DFT results

crystal; space group; method; remark; c12 [GPa]; c13 [GPa]; c33 [GPa]; c44 [GPa]; largest on-site spin moment [Bohr magnetons]; polycrystalline Poisson's ratio ν (Hill average)
IrNi3; P4/mmm; DFT-PBEsol; -; 166.9; 213.9; 292.8; 176.5; 0.514; 0.300
VMn2Zn; P4/mmm, no. 123; DFT-r2SCAN; doubtful; 64.56; 48.80; 124.8; 91.14; 3.501; 0.171
FePtCu2; P4mm, no. 99; DFT-PBEsol; -; 104.5; 168.8; 218.8; 120.7; 2.740; 0.321
Ru2CoAg; P3m1; DFT-r2SCAN; -; 186.2; 104.4; 314.8; 56.24; 1.921; 0.328